At the optPBE-vdW level, Zn₂TiZr₃N₂ (No. 6) shows a calculated electronic band gap of 0.00 eV.